| Formula | Symmetry | Case | Theory | Remark | E_f [eV] |
|---|---|---|---|---|---|
| Ca2Au3Zn4Sn | P-4m2 | neutral Ca vacancy, 30-atom cell, from the pure elements | hybrid DFT (HSE06) | doubtful: it includes the strain energy of another functional's geometry | 2.9 |